Calculated properties

| Compound | System | Theory | Kinetic energy of the SiCl along the normal (at 126.26 fs) [eV] |
|---|---|---|---|
| hydrogen-terminated silicon (111) surface (one H per topmost atom) after replacing 0.9 hydrogen atoms per square nanometer with chlorine | recoil ejection of SiCl from the surface, SiCl with 3 Si-Si bonds to the surface given 9.622 eV of translational energy straight out along the normal, its Si starting 2.09 Å under the highest atom, single run in a 1.15 nm² cell at 0 K | r²SCAN molecular dynamics | 0.70 |